First-principles data

Q: What does r2SCAN+SOC give for the Pt2AuTe3(0001) surface (P-3m1, #164) (10.2 Å thick film)?
A: The work function is 4.89 eV.

Task: estimate the HSE06 result for a (110)-oriented film of MgYPt2 (about 7 Å thick, with indium in place of the outermost magnesium) (remark: doubtful).
Answer: work function 3.93 eV

Task: estimate the PBEsol result for the La2Zn6Ge3(10-10) surface (P-62m, #189) (13.2 Å thick film).
Answer: work function 3.29 eV

Task: estimate the PBEsol result for the Sr2In3Bi2(100) surface (C2/m, #12) (11.2 Å thick film).
Answer: work function 3.66 eV

Task: estimate the HSE06 result for the Ti2Rh(001) surface (Cmcm, #63) (6.5 Å thick film).
Answer: work function 4.39 eV

Task: estimate the PBEsol result for the (100) surface of YbCuSb2 (P4/nmm) (12.9 Å film).
Answer: work function 4.01 eV

Task: estimate the BLYP result for the Y3IrNi2Al3(10-10) surface (P-62m, #189) (12.1 Å thick film).
Answer: work function 2.15 eV

Q: What does optPBE-vdW give for the ScNbP(110) surface (Pnma, #62) (9.4 Å thick film)?
A: The work function is 3.77 eV.

Task: estimate the r²SCAN result for the scandium monosilicide(001) surface (Pnma, #62) (5.3 Å thick film).
Answer: work function 3.74 eV

Q: What does LDA give for a 2D form of MnSnSe4 (P2/m, #10) (3L)?
A: The work function is 5.85 eV.

Task: estimate the rMS-RPBEl result for a (001)-oriented film of Au2Ag8Zn (thickness ≈ 12 Å, indices referred to the ordered cell).
Answer: work function 4.15 eV

Task: estimate the BEEF-vdW result for the TiCu4(001) surface (Pnma, #62) (6.4 Å thick film).
Answer: work function 4.92 eV

Task: estimate the HSE06 result for the (001) surface of Zr2AuC (Cmcm) (9.3 Å film).
Answer: work function 3.76 eV

Q: What does HSE06 give for the Hf2ZrN2(11-20) surface (R3m, #160) (11.2 Å thick film)?
A: The work function is 3.41 eV.

Task: estimate the PBEsol result for a Se dopant on a Te site (next to 3 Hf) in a sheet of Hf3TiTe8 (sublattice concentration 1/24).
Answer: work function 4.79 eV

Task: estimate the r²SCAN result for the TiCrMnAl(110) surface (F-43m, #216) (8.4 Å thick film) (remark: doubtful).
Answer: work function 4.40 eV

Q: What does HSE06 give for the YPdGe2(010) surface (P21/m, #11) (8.5 Å thick film)?
A: The work function is 4.10 eV.

Q: What does LDA give for a sheet of 1T-NbTe2 (P-3m1) (4 layers)?
A: The work function is 4.87 eV.

Q: What does LDA give for the (11-20) surface of SrGa2Si2 (P-3m1) (8.4 Å film) (remark: doubtful)?
A: The work function is 3.24 eV.

Q: What does PBEsol give for the (10-10) surface of Sr2Ni4GeSi (P-3m1) (7.0 Å film)?
A: The work function is 3.28 eV.

Q: What does AM05 give for a (010)-oriented film of InSn5 (~14 Å thick ({110} of the parent tetragonal lattice), outermost Sn replaced by Ge)?
A: The work function is 4.29 eV.

Task: estimate the HSE06+D3(BJ) result for a 2D form of PtNb2Se6 (C2/m, #12) (1-layer) (remark: doubtful).
Answer: work function 5.25 eV

Q: What does HSE06 give for the RhCu4Al5(101) surface (P4/m, #83) (10.9 Å thick film)?
A: The work function is 4.36 eV.

Task: estimate the PBEsol result for the Mg3Ir2RhIn3(10-10) surface (P-62m, #189) (6.6 Å thick film).
Answer: work function 4.22 eV